Boltzmann equation in r²SCAN gives TlScSe$_2$ (P6$_3$/mmc) (temperature: 300) an average κ$_L$ at 300 K (BTE, r2SCAN) of 1.62 W/m·K, a lowest directional κ$_L$ at 300 K (r2SCAN, phonon BTE) of 1.04 W/m·K, a max/min LTC anisotropy at 300 K (DFT-r2SCAN + BTE) of 1.85, a mean ratio of phonon line width to phonon frequency at 300 K (DFT-BTE, r2SCAN) of 4.70 % and an off-diagonal fraction κ$_{OD}$/κ$_L$ at 300 K (BTE, r2SCAN) of 6.00 %.

Boltzmann equation in r²SCAN+rVV10 gives Be6SnTe8 (P-42m) (temperature: 300) an average κ$_L$ at 300 K (BTE, r2SCAN) of 9.77 W/m·K, a minimum over directions of the lattice thermal conductivity (LTC) at 300 K using r²SCAN with a dispersion correction of 6.63 W/m·K, a lattice thermal conductivity anisotropy κ$_{max}$/κ$_{min}$ at 300 K (dispersion-corrected r2SCAN) of 1.7, a mean fractional phonon linewidth ⟨Γ/ω⟩ at T = 300 K from vdW-corrected r²SCAN of 0.5 % and an off-diagonal fraction κ$_{OD}$/κ$_L$ at 300 K (BTE, r2SCAN) of 1.00 %.